Q: What does MACE-MPA-0 (machine-learned potential) give for tetragonal AlPb2SbO6 (P4/mmm)?
A: The bulk modulus is 145 GPa.

Q: What does SCAN give for orthorhombic GaInAsSb (Pmm2) (biaxial ε_∥ = -1.5%, (010) plane)?
A: The V/N is 27.9 Å3/atom.

Task: estimate the PBEsol result for hexagonal Sn2CuCo (P-6m2).
Answer: electronic DOS in a window of about ±0.2 eV centered on the Fermi energy 0.775 states/eV per atom

Task: estimate the WC result for Co2NiSi6 (P-3m1) (-1.5% biaxial strain in the (0001) plane).
Answer: computed energy band gap 0.00 eV